{"formula": "cubic BaLaSbSe", "sg": "F-43m", "xc": "HSE06", "calculated bandgap energy [eV]": 0.76}
{"formula": "BaSnTeS", "sg": "P4/nmm", "xc": "r2SCAN+rVV10 with independent particles and HSE06's gap, where absorption reaches 1 per μm", "threshold energy hν for an absorption coefficient of 1 per micron [eV]": 0.98}
{"formula": "cubic Li17Sr6Ni6", "sg": "Fm-3m", "xc": "r2SCAN", "mass density [g/cc]": 2.72, "formation energy with respect to competing phases [meV per atom]": 144, "energy of cohesion [eV per atom]": 2.13, "DOS(EF) [per eV per atom]": 0.37}
{"formula": "tetragonal SrMg3Ga", "sg": "P4/nmm", "xc": "r2SCAN, for the best-conducting or the mean polarisation", "ħω_p of the lowest plasmon (most conductive polarisation or polarisation average) [eV]": 10.92}